Calculated properties

crystal	functional	second-order radiative rate coefficient B [10⁻¹⁰ cm³/s]	log10 of the direct electron Auger coefficient C_n [cm⁶/s]	lowest X- or L-valley energy relative to the Γ conduction-band minimum [eV]
Ga3InAs4 at −1% strain	VASP (HSE06, coarse mesh)	1.06	-28.81	0.479